Simulation summary

Within B3PW91, HfK2HF5 (space group Amm2) (under 8 GPa) is found to have a photon energy at which the absorption coefficient reaches 10 μm⁻¹ of 7.471 eV, an optical reflectance for 589 nm light of 5.208 %, a refractive index n (λ = 589 nm) of 1.591, an optical extinction coefficient at a wavelength of 589 nm of 0.000, a refractive index n (λ = 193 nm) of 1.766 and an optical extinction coefficient at a wavelength of 193 nm of 0.000.

Within hybrid DFT (HSE06), VRbBr6 (space group F-43m) (lattice fixed to that of CsVBr6) is found to have a photon energy at which the absorption coefficient reaches 10 μm⁻¹ of 1.907 eV, an optical reflectance for 589 nm light of 30.05 %, a refractive index n (λ = 589 nm) of 2.574, an optical extinction coefficient at a wavelength of 589 nm of 1.395, a refractive index n (λ = 193 nm) of 0.665 and an optical extinction coefficient at a wavelength of 193 nm of 0.824.

bismuth tantalate (space group I41/amd) was studied in LC-ωPBE, where its photon energy at which the absorption coefficient reaches 10 μm⁻¹ equals 9.969 eV, its optical reflectance for 589 nm light equals 8.154 %, its refractive index n (λ = 589 nm) equals 1.799, its optical extinction coefficient at a wavelength of 589 nm equals 0.000, its refractive index n (λ = 193 nm) equals 1.949 and its optical extinction coefficient at a wavelength of 193 nm equals 0.000.

PtZrHfS3Se3 (space group Cm) was studied in PBE0, where its photon energy at which the absorption coefficient reaches 10 μm⁻¹ equals 2.439 eV, its optical reflectance for 589 nm light equals 32.79 %, its refractive index n (λ = 589 nm) equals 3.679, its refractive index n (λ = 193 nm) equals 2.399 and its optical extinction coefficient at a wavelength of 193 nm equals 1.595.

Within v2-sregTM, orthorhombic silver aluminate is found to have a photon energy at which the absorption coefficient reaches 10 μm⁻¹ of 3.758 eV, an optical reflectance for 589 nm light of 12.66 %, a refractive index n (λ = 589 nm) of 2.093, an optical extinction coefficient at a wavelength of 589 nm of 0.137, a refractive index n (λ = 193 nm) of 2.132 and an optical extinction coefficient at a wavelength of 193 nm of 0.783.

Within DFT (r2SCAN), NiRbO6I (space group P312) is found to have a photon energy at which the absorption coefficient reaches 10 μm⁻¹ of 1.939 eV, a refractive index n (λ = 589 nm) of 3.046 and an optical extinction coefficient at a wavelength of 193 nm of 0.603.

Within DFT (PBEsol), MgGeP2 (space group I-42d) (+3% biaxial strain in the (001) plane) is found to have a photon energy at which the absorption coefficient reaches 10 μm⁻¹ of 2.066 eV, an optical reflectance for 589 nm light of 40.72 %, a refractive index n (λ = 589 nm) of 4.441, an optical extinction coefficient at a wavelength of 589 nm of 0.600, a refractive index n (λ = 193 nm) of 1.371 and an optical extinction coefficient at a wavelength of 193 nm of 2.539.

In3SrBa2Ge3H3 (space group R3) was studied in hybrid DFT (HSE06), where its photon energy at which the absorption coefficient reaches 10 μm⁻¹ equals 1.658 eV, its optical reflectance for 589 nm light equals 40.62 %, its refractive index n (λ = 589 nm) equals 4.313, its optical extinction coefficient at a wavelength of 589 nm equals 0.909, its refractive index n (λ = 193 nm) equals 0.859 and its optical extinction coefficient at a wavelength of 193 nm equals 1.943.